Crystal  Symmetry  Method  Result
LiSb3O4Br2  No. 38  r²SCAN  quadrupole coupling size (O) 4.19 MHz; highest NQR line (O) 1.24 MHz
Au6ScY2  No. 12  r²SCAN  resistivity times mean free path along worst axis 20.8 ×10⁻¹⁶ Ω m²